{"compound": "rhombohedral BSiSbN₄", "space_group": "R3", "method": "DFT (PBEsol)", "mh* (harmonic average over directions) [m₀]": 1.500}
{"compound": "monoclinic Al₂GaN₂P", "space_group": "Cm", "system": "+2.4% (100) biaxial strain", "method": "B3LYP", "theoretical bandgap energy [eV]": 1.92}